{"formula": "NbW4Mo", "sg": "Amm2", "xc": "HSE12s+SOC", "volume [Å³/atom]": 16.0}
{"formula": "Al3Ga3Mn4Ru2", "sg": "I4/mmm, tetragonal", "xc": "PET-OMat-S (machine-learned potential)", "volume [Å³/atom]": 13.5}